{"compound": "gas-phase HI activation by RhCl(CO) through oxidative addition to yield RhHClI(CO)", "method": "transition-state theory with Eckart tunneling on PBE0-D3(BJ)//ωB97X-D3(BJ)", "remark": "the same calculation in ωB97M-V missed its lab check on rates; needs a change of spin, so may be far slower; overstated, as the saddle lies below the reactants; may be far slower at low pressure", "log₁₀ k∞ at 100 °C (singlet PES, k∞ in cm³ molec⁻¹ s⁻¹)": -9.6, "log₁₀ k∞ at 200 °C (singlet PES, k∞ in cm³ molec⁻¹ s⁻¹)": -9.6, "log₁₀ k∞ at 300 °C (singlet PES, k∞ in cm³ molec⁻¹ s⁻¹)": -9.6, "log₁₀ k∞ at 400 °C (singlet PES, k∞ in cm³ molec⁻¹ s⁻¹)": -9.7}
{"compound": "gas-phase reaction Ir(acac) + CH3OH → IrH(CH3O)(acac)", "system": "acac: acetylacetonate", "method": "transition-state theory with Eckart tunneling on PBE0-D3(BJ)//ωB97X-D3(BJ)", "remark": "the same calculation in ωB97M-V missed its lab check on rates; in ωB97M-V at 300 °C it's limited by collisions, so only an upper bound; overstated, as the saddle lies below the reactants; may be far slower at low pressure", "log₁₀ of the second-order rate constant (cm³ molecule⁻¹ s⁻¹) in the infinite-pressure limit at 100 °C": -9.4, "log₁₀ of the second-order rate constant (cm³ molecule⁻¹ s⁻¹) in the infinite-pressure limit at 200 °C": -9.3, "log₁₀ of the second-order rate constant (cm³ molecule⁻¹ s⁻¹) in the infinite-pressure limit at 300 °C": -9.3, "log₁₀ of the second-order rate constant (cm³ molecule⁻¹ s⁻¹) in the infinite-pressure limit at 400 °C": -9.5}